First-principles data

[r2SCAN meta-GGA] Ga5AlN4As2 in No. 8, neutral arsenic vacancy defect (Vac_As) (next to 2 Al and 2 Ga), relative to the pure elements, supercell of 36 atoms: ΔE_f = 0.68 eV
[PET-OMat-S (machine-learned potential)] ordered GaAs0.875Sb0.125 in No. 156, neutral arsenic vacancy defect (Vac_As) (site 5 of 7), relative to the pure elements, supercell of 48 atoms: ΔE_f = 2.92 eV
[DFT-LDA] MgYAlGe2 in P3m1, (11-20) surface, 6.4 Å film: calculated electronic band gap = 0.00 eV
[HSE06 hybrid DFT] MgRu2Ge2 in No. 139, ruthenium-site osmium (Os_Ru), sublattice concentration 1/10: density of states N(E) averaged over approximately E_F ± 0.4 eV = 0.196 states/eV per atom
[DFT-LDA] YNiCuZn in No. 160 (remark: doubtful: it includes the strain energy of another functional's geometry): formation enthalpy = -0.31 eV atom⁻¹
[HSE06 hybrid DFT] M-type LuTaO4 in No. 15, tantalum-site gold (Au_Ta), sublattice concentration 1/4: substitution energy E_sub = 13.20 eV
[HSE06 hybrid DFT] Ga2Al4N3P3 in No. 8, gallium-site cadmium (Cd_Ga) (4-fold site), sublattice concentration 1/4 (remark: doubtful: it includes the strain energy of another functional's geometry): substitution energy E_sub = 1.95 eV
[r2SCAN meta-GGA] Be2CuGaS4 in No. 121: bulk modulus B = 93 GPa
[HSEsol+SOC] (1 0 0)-oriented CaPd2GeSi surface in No. 107, slab thickness = 6.3 Å: calculated electronic band gap = 0.00 eV
[HISS] AuBi, thin (10-10)-oriented layer, approx. thickness 12 Å, Pb instead of the outermost Bi: WF = 3.96 eV
[DFT (PBEsol)] Mn8Si in I4/mmm, neutral Mn vacancy (next to 10 Mn and 2 Si), 27-atom cell, Mn-rich (remark: doubtful): ΔE_f = 2.37 eV
[TASK] chalcopyrite CdSiSb2: orientationally averaged effective hole mass (harmonic average) = 0.129 mₑ